Computed values

orthorhombic Ga2InN3(010) surface (Imm2, no. 44), 20.0 Å thick; GGA-PBEsol; calculated smallest valence-to-conduction band gap at the same k-point: 0.731 eV
BiSbSe2Te, I dopant on a Te site (ITe) in a sheet, 1 out of 7; r2SCAN+D3(BJ)-ATM (remark: doubtful); workfunction: 4.66 eV